DFT results

| formula | symmetry | case | method | remark | mean electron effective mass [m_e] |
|---|---|---|---|---|---|
| ordered In0.5Ga0.5S | #160 | isolated sheet, 2 layers | LDA | - | 0.19 |
| ordered Ba0.5Ca1.5ZnN2 | #38 | - | PBE | doubtful | 0.37 |
| Mg3ZnGe2Si2N8 | P1 | - | r2SCAN | - | 0.30 |
| SnGeSe3S | - | sheet | SCAN | - | 0.36 |